Relaxed structures from a DFT study of the aqueous cleavage of the Si-O bond of Si(OSiH3)(OH)2-OSiH3 (a cluster model of SiO2) by H3PO4; 4 further explicit waters

They can include metastable forms and fragments. Learned potentials proposed many of the starting structures.

The reactants' complex (19 H, 12 O, 1 P and 3 Si atoms, singlet), relaxed in B3LYP-D4 in a continuum of water:
35
pbc="F F F"
O -0.528 1.693 -0.574
Si -1.833 0.737 -0.373
O -1.887 -0.462 -1.496
O -3.124 1.704 -0.485
Si -4.526 2.275 0.169
O -1.823 -0.036 1.037
Si -1.535 -0.573 2.559
O 3.751 -0.694 0.445
P 2.295 -0.122 0.51
O 2.385 0.841 1.732
O 1.322 -1.281 0.922
O 1.85 0.536 -0.765
O 4.124 -2.365 -1.482
O 0.63 2.728 1.755
O 0.082 -2.405 -1.028
O 1.95 -1.344 -2.778
H 0.359 1.257 -0.725
H -1.883 -0.228 -2.437
H -4.509 3.753 0.095
H -4.633 1.839 1.582
H -5.671 1.746 -0.609
H -0.408 0.169 3.164
H -1.235 -2.022 2.519
H -2.759 -0.348 3.366
H 3.916 -1.387 -0.292
H 1.675 1.579 1.776
H 0.816 -1.739 0.151
H 3.38 -2.106 -2.08
H 3.94 -3.281 -1.221
H 0.095 2.507 0.96
H 0.02 2.649 2.505
H 0.688 -2.199 -1.776
H -0.698 -1.834 -1.202
H 1.905 -0.53 -2.222
H 1.868 -1.058 -3.7

The products' complex (19 H, 12 O, 1 P and 3 Si atoms, singlet), relaxed in B3LYP-D4 in a continuum of water:
35
pbc="F F F"
O 0.069 2.581 -0.696
Si -0.652 1.174 -0.372
O -0.908 0.339 -1.746
O -2.045 1.421 0.404
Si -2.821 1.725 1.831
O -2.119 -1.966 -1.142
Si -3.2 -2.05 0.116
O 2.465 -0.362 -0.441
P 1.582 -0.603 0.841
O 2.37 0.028 2.022
O 1.253 -2.027 1.093
O 0.284 0.271 0.659
O 2.808 2.54 1.893
O 0.17 -3.298 -1.04
O 1.352 -1.295 -2.55
O 2.749 2.435 -0.845
H 1.052 2.604 -0.832
H -1.421 -0.506 -1.632
H -2.909 3.19 2.032
H -2.07 1.108 2.949
H -4.177 1.143 1.743
H -4.314 -1.142 -0.232
H -2.571 -1.608 1.387
H -3.698 -3.437 0.284
H 2.086 -0.765 -1.315
H 2.531 1.047 1.991
H 0.965 -2.13 -2.197
H 2.837 2.685 0.917
H 2.043 3.049 2.206
H 0.588 -2.968 -0.204
H 0.219 -4.266 -1.019
H 0.593 -0.678 -2.566
H -1.306 -2.547 -1.108
H 2.89 1.468 -0.902
H 3.305 2.841 -1.528

An intermediate (19 H, 12 O, 1 P and 3 Si atoms, singlet), relaxed in B3LYP-D4 in a continuum of water:
35
pbc="F F F"
O -0.222 2.4 0.891
Si 0.115 0.762 1.097
O -1.059 -0.34 1.584
O 1.567 0.221 0.52
Si 2.662 -0.928 0.14
O 0.649 1.008 2.728
Si 2.026 0.843 3.581
O -1.553 0.392 -2.911
P -0.267 0.334 -2.035
O 0.484 -1.003 -2.268
O 0.711 1.402 -2.588
O -0.659 0.555 -0.59
O -3.59 -0.814 -1.994
O -0.557 -3.135 -1.405
O 0.531 3.624 -1.387
O -2.487 -2.06 0.129
H 0.012 2.909 1.682
H -1.026 -0.509 2.537
H 3.298 -0.604 -1.158
H 3.719 -0.96 1.182
H 2.029 -2.268 0.074
H 3.158 1.591 2.969
H 2.432 -0.583 3.7
H 1.799 1.377 4.949
H -2.393 -0.088 -2.537
H 0.045 -1.88 -1.915
H 0.661 2.342 -2.148
H -4.271 -0.188 -1.702
H -3.274 -1.271 -1.169
H 0.094 -3.579 -0.838
H -1.283 -2.839 -0.794
H 1.398 4.039 -1.253
H 0.262 3.27 -0.497
H -1.989 -1.415 0.703
H -3.022 -2.605 0.725

An intermediate (19 H, 12 O, 1 P and 3 Si atoms, singlet), relaxed in B3LYP-D4 in a continuum of water:
35
pbc="F F F"
O 0.336 0.046 1.108
Si -0.557 -0.003 -0.293
O 0.147 0.391 -1.749
O -2.191 -0.147 -0.199
Si -3.277 -1.393 -0.175
O -0.914 1.914 -0.044
Si -2.447 2.592 0.162
O 2.147 -2.294 -0.195
P 0.702 -2.885 -0.455
O 0.616 -3.777 -1.635
O 0.389 -3.678 0.867
O -0.292 -1.696 -0.531
O 2.764 -0.344 -1.852
O 1.162 3.338 -0.038
O 3.309 1.707 -0.054
O 0.137 -2.043 2.881
H 0.396 0.902 1.557
H 0.077 1.319 -2.017
H -2.984 -2.319 0.944
H -3.255 -2.133 -1.458
H -4.61 -0.78 0.022
H -3.278 2.364 -1.037
H -2.187 4.041 0.325
H -3.089 2.058 1.379
H 2.465 -1.616 -0.865
H 0.277 -3.099 1.693
H 0.178 -1.214 2.346
H 1.834 -0.067 -2.041
H 3.187 -0.517 -2.707
H -0.075 2.538 -0.024
H 1.235 3.879 0.765
H 3.393 1.257 0.8
H 1.958 2.736 -0.03
H -0.755 -2.06 3.259
H 3.202 0.981 -0.711
